First-principles data

- hexagonal Zn<sub>4</sub>InGaO<sub>7</sub> (space group P6<sub>3</sub>/mmc), +1% [1-100] uniaxial strain: r²SCAN (remark: without LO-TO splitting) highest-frequency Γ mode without LO–TO splitting 637 cm^-1
- zinc-blende BeS, +2% biaxial (110) strain at constant perpendicular cell length: HSE (remark: without LO-TO splitting) highest-frequency Γ mode without LO–TO splitting 557 cm^-1
- cubic BaCaNb<sub>2</sub>O<sub>6</sub> (space group Fm-3m), under an applied pressure of 7.5 GPa: r²SCAN (remark: without LO-TO splitting) highest-frequency Γ mode without LO–TO splitting 795 cm^-1
- CrVMoWC2 (space group P4mm), on the lattice of NbMoVCrC2: r²SCAN (remark: without LO-TO splitting) highest-frequency Γ mode without LO–TO splitting 682 cm^-1